{"formula": "monoclinic HfZrO4", "sg": "Pc", "case": "O-site C (C(O)), polar orthorhombic phase, Hf and Zr in alternate (001) planes, charge +3, spin 1/2, on the O site with 2 Hf and 2 Zr at a mean 2.19 Å, about C1 symmetry, nucleus: Zr with 6 O at 2.06 to 2.19 Å and 1 C at 2.32 Å, 2.32 Å from the atom with the most spin", "xc": "PBEsol on HSE06 geometries", "remark": "the isotropic part is numerically unsure by about 3 MHz; the isotropic part lacks core polarization", "isotropic ⁹¹Zr hyperfine coupling a [MHz]": -1.96}
{"formula": "monoclinic ZrO2", "sg": "P21/c", "case": "Cl on O's site, charge 0, spin 1/2, on the O site with 3 Zr at a mean 2.09 Å, about C1 symmetry, nucleus: Zr with 7 O at 2.06 to 2.30 Å, 5.58 Å from the atom with the most spin", "xc": "DD-PBE0 on HSE06 geometries", "remark": "hardly checked against measurements for such a metal; much of the isotropic part may be the PAW potential's error; the isotropic part is numerically unsure by about 3 MHz; the orbital term is left out, and may be large; the isotropic part lacks core polarization", "isotropic ⁹¹Zr hyperfine coupling a [MHz]": -5.80}
{"formula": "zircon (ZrSiO4)", "case": "O-site N (N(O)), charge 0, spin 1/2, about Cs symmetry, nucleus: Zr with 7 O at 2.13 to 2.33 Å and 1 N at 2.28 Å, 2.28 Å from the atom with the most spin", "xc": "DD-PBE0 on HSE06 geometries", "remark": "the isotropic part is numerically unsure by about 3 MHz; the isotropic part lacks core polarization", "isotropic ⁹¹Zr hyperfine coupling a [MHz]": 8.81}
{"formula": "monoclinic HfO2", "sg": "P21/c", "case": "Hf-site Zr (Zr(Hf)), charge -1, spin 1/2, about C1 symmetry, nucleus: Zr with 7 O at 2.11 to 2.30 Å, part of the defect and with the most spin", "xc": "PBEsol on HSE06 geometries", "remark": "hardly checked against measurements for such a metal; much of the isotropic part may be the PAW potential's error; the isotropic part is numerically unsure by about 3 MHz; the orbital term is left out, and may be large; the isotropic part lacks core polarization", "isotropic ⁹¹Zr hyperfine coupling a [MHz]": 48.1}